* BaMgZn2Ga2 (space group P-3m1), Li substituting for Zn, 1 in 18: r2SCAN+SOC electronic density of states near the Fermi level (within about 0.4 eV) 0.418 states/eV per atom